substitutional S on Ni sites at the (111) twin boundary of MnP-type NiSi, site of lowest segregation energy, one solute atom per 1.14 nm²
functional: r2SCAN meta-GGA
distance from the S solute to the nearest Ni atom: 2.23 angstrom
distance from the S solute to the nearest Si atom: 2.25 angstrom
Bader charge on the S solute atom: -1.22 e
Voronoi cell volume of the S solute: 14.3 Å³